Computed values

1. HfNbN (space group P3m1): r²SCAN N(EF) with SOC 0.21 per eV per atom, binding energy per atom relative to free atoms (SOC included) 6.93 eV per atom
2. CrSnSe₂ (space group P2₁/m): r2SCAN+rVV10 N(EF) with SOC 0.30 per eV per atom
3. VIr₃ (space group P6₃/mmc): r²SCAN N(EF) with SOC 0.37 per eV per atom, binding energy per atom relative to free atoms (SOC included) 6.50 eV per atom
4. Ba₃Pt₇Sn₂ (space group R-3m): r²SCAN N(EF) with SOC 0.37 per eV per atom